DFT results

crystal; space group; method; remark; E_form [eV/atom]; observed
Cd2Hg2S2SeTe; Amm2, No. 38; PET-OMat-S (machine-learned potential); -; -0.3; -
Ti4CO; I41md; LDA; doubtful: it includes the strain energy of another functional's geometry; -1.5; -
AlGe2Sb; I-42d; r2SCAN; -; 0.0; -
ZrTa2C; Cmmm, No. 65; r2SCAN; -; -0.5; -
Na2ZrCl6; R-3, No. 148; LDA; doubtful: it includes the strain energy of another functional's geometry; -2.0; Na2ZrCl6 (P-3m1): formation enthalpy = -1835 kJ/mol (298 K)
Sc5CN4; I4/m; rev-vdW-DF2; doubtful: it includes the strain energy of another functional's geometry; -1.8; -
Ti6Al2PN; C2/m, No. 12; SevenNet-0 (machine-learned potential); -; -0.8; -
InSbS; C2/m; optB86b-vdW; doubtful: it includes the strain energy of another functional's geometry; -0.4; -
AuCuSn2; P-3m1; PBEsol; -; -0.1; -
TaNbVGe2; Pmc21, No. 26; PET-OMAD-S (machine-learned potential); -; -0.4; -
Ca2OS; Pmmn, No. 59; HSE06; -; -2.6; -
CdMg3ZnO5; P1; r2SCAN; -; -2.3; -
Li6Be3SiGe2; Imm2, No. 44; SevenNet-l3i5 (machine-learned potential); -; -0.2; -
TaTe2Br2; C2/m, No. 12; HSE06; doubtful: it includes the strain energy of another functional's geometry; -0.6; -
Sc5S6; C2/m, No. 12; vdW-DF3-opt2; doubtful: it includes the strain energy of another functional's geometry; -2.2; -
Nb2TaMo2W4; C2/m, No. 12; r2SCAN+D3(BJ); doubtful: it includes the strain energy of another functional's geometry; -0.1; -
Ag2SnSe3; Fdd2, No. 43; optB86b-vdW; doubtful: it includes the strain energy of another functional's geometry; -0.2; -
NiPdCu4Zn6; I4/mmm, No. 139; LDA; -; -0.2; -
TaWN; P3m1; PBEsol; -; -0.5; -
Th2NBiO; I-4m2; r2SCAN; doubtful: it includes the strain energy of another functional's geometry; -2.4; -
Hg2NCl; P63/mmc, No. 194; LDA; doubtful: it includes the strain energy of another functional's geometry; 0.0; -
SrMgAg5; I-4m2, No. 119; r2SCAN+SOC; doubtful: it includes the strain energy of another functional's geometry; -0.2; -
CaRu2SO5; Cm, No. 8; PBEsol; -; -1.3; -
Sr3InAlSi2; Imm2, No. 44; PET-MAD-S 1.6 (machine-learned potential); -; -0.5; -
Cd6S4TeSe; C2; WC; doubtful: it includes the strain energy of another functional's geometry; -0.5; -
MgBeSi2As3P; P1, No. 1; optB86b-vdW; doubtful: it includes the strain energy of another functional's geometry; -0.2; -
FeZn2Al4Ga2; Amm2, No. 38; PET-OMat-S (machine-learned potential); -; -0.1; -
Sc2Te3; C2/m, No. 12; PET-MAD-S 1.6 (machine-learned potential); -; -1.5; -
Y3GeTe2; C2/m, No. 12; r2SCAN; -; -1.5; -
Ag12InAu3; Fmm2, No. 42; SG4; doubtful: it includes the strain energy of another functional's geometry; 0.0; -
BiAs5Sb2Se4Te8; Pm, No. 6; rev-vdW-DF2; -; -0.1; -
Ag2ZnAsSe3S; P1, No. 1; PBEsol; -; -0.1; -